Simulation summary

formula; symmetry; functional; result
Pt₂CoNiAl₆; Pm; r²SCAN; "mass per unit volume 7.563 g/cm^3; mean NN distance 2.439 Å; length of lattice vector a 5.051 Å; unit-cell parameter b 4.093 Å; cell parameter along the c axis 7.112 Å; β angle of the conventional unit cell 90.17 deg"
Cu₄Rh₂TiAl₅; I4/mmm; r²SCAN; "mass per unit volume 6.721 g/cm^3; mean NN distance 2.554 Å; length of lattice vector a 4.155 Å; cell parameter along the c axis 18.39 Å; average distance from Al to its 14 nearest neighbors 2.750 Å; average distance from Ti to its 14 nearest neighbors 2.770 Å"
MgZnFe2Pd12; I4/mmm; GGA-PBEsol; "mass per unit volume 10.78 g/cm^3; mean NN distance 2.685 Å; length of lattice vector a 5.446 Å; cell parameter along the c axis 15.36 Å; average distance from Mg to its 12 nearest neighbors 2.748 Å; average distance from Zn to its 12 nearest neighbors 2.736 Å"
Sc₉Bi₃C₂N; P3̄m1; r²SCAN; "mass per unit volume 6.344 g/cm^3; mean NN distance 2.452 Å; length of lattice vector a 6.415 Å; cell parameter along the c axis 7.855 Å; average distance from N to its 6 nearest neighbors 2.257 Å; average distance from C to its 6 nearest neighbors 2.273 Å"
Ag₂Sc₂CdInAl₂; Cmmm; r²SCAN; "mass per unit volume 6.327 g/cm^3; mean NN distance 2.993 Å; average distance from In to its 12 nearest neighbors 3.010 Å; average distance from Cd to its 12 nearest neighbors 3.007 Å"
Sn₃Ge₃Cl₁₆; P1; r²SCAN+rVV10; "mass per unit volume 3.313 g/cm^3; mean NN distance 2.356 Å; length of lattice vector a 6.329 Å; unit-cell parameter b 6.951 Å; cell parameter along the c axis 13.18 Å; average distance from Sn to its 3 nearest neighbors 2.635 Å"
BeZn₂TeSe₂; Cm; HSE06; "mass per unit volume 5.140 g/cm^3; mean NN distance 2.399 Å; length of lattice vector a 20.89 Å; unit-cell parameter b 4.015 Å; cell parameter along the c axis 6.946 Å; β angle of the conventional unit cell 109.4 deg"
HfZr₂CoNi₂Al₃; Amm2; r²SCAN; "mass per unit volume 7.296 g/cm^3; mean NN distance 2.558 Å; length of lattice vector a 3.512 Å; unit-cell parameter b 11.76 Å; cell parameter along the c axis 6.817 Å; average distance from Zr to its 11 nearest neighbors 2.862 Å"
Hf5Ti3C8; C2/m; r²SCAN; "mass per unit volume 9.547 g/cm^3; mean NN distance 2.288 Å; length of lattice vector a 11.04 Å; unit-cell parameter b 6.367 Å; cell parameter along the c axis 5.602 Å; β angle of the conventional unit cell 90.04 deg"
Cu₂HgSnSeS₃; Cm; r²SCAN; "mass per unit volume 5.825 g/cm^3; mean NN distance 2.369 Å; length of lattice vector a 7.998 Å; unit-cell parameter b 8.001 Å; cell parameter along the c axis 6.811 Å; β angle of the conventional unit cell 125.6 deg"
Ba6SeS4; C2/m; r²SCAN; "mass per unit volume 4.210 g/cm^3; mean NN distance 3.203 Å; length of lattice vector a 7.913 Å; unit-cell parameter b 13.76 Å; cell parameter along the c axis 7.914 Å; β angle of the conventional unit cell 109.3 deg"
ZrPtPd₄; F4̄3m; r²SCAN; "mass per unit volume 12.19 g/cm^3; mean NN distance 2.722 Å; length of lattice vector a 7.294 Å; average distance from Pd to its 6 nearest neighbors 2.579 Å"
Ba₂Pb₄HfO₈; I4/mmm; HSE06; "mass per unit volume 8.289 g/cm^3; mean NN distance 2.375 Å; length of lattice vector a 7.349 Å; cell parameter along the c axis 10.46 Å; average distance from Ba to its 6 nearest neighbors 2.635 Å; average distance from Pb to its 6 nearest neighbors 2.633 Å"
Ga₂SbBi; I4̄2d; r²SCAN; "mass per unit volume 6.426 g/cm^3; mean NN distance 2.684 Å; length of lattice vector a 6.242 Å; cell parameter along the c axis 12.47 Å; average distance from Ga to its 4 nearest neighbors 2.703 Å"
Sc3VIr12; Im-3m; r²SCAN; "mass per unit volume 17.43 g/cm^3; mean NN distance 2.709 Å; length of lattice vector a 7.801 Å; average distance from V to its 12 nearest neighbors 2.697 Å; average distance from Sc to its 12 nearest neighbors 2.779 Å"
Ta₁₂OsRu₃; I4/mmm; r²SCAN; "mass per unit volume 16.38 g/cm^3; mean NN distance 2.785 Å; length of lattice vector a 6.411 Å; cell parameter along the c axis 13.15 Å; average distance from Ru to its 8 nearest neighbors 2.771 Å; average distance from Os to its 8 nearest neighbors 2.772 Å"